{"compound": "Ti₆RhPd", "space_group": "Pm-3", "method": "RPA@r2SCAN", "formation energy [eV/atom]": -0.3}